DFT results

Pb4SSeTe2 (P2/m) by HSE06 => calculated smallest direct gap 1.032 eV
HgPbPt$_{10}$Si$_{2}$ (Pmmm, #47), -1.5% (100) biaxial strain, out-of-plane dimension fixed by LDA => density of states within about 0.4 eV of the Fermi level 0.425 states/eV per atom
CuAu-I ordered In$_{0.5}$Ga$_{0.5}$As, uniaxial strain ε = +3% along [110] by PET-OMat-S (machine-learned potential) => volume 27.0 Å³/atom
Al$_{4}$N$_{5}$Y (R$\bar{3}$m, #166) by PET-MAD-S 1.6+D3(BJ) (machine-learned potential) => volume 9.4 Å³/atom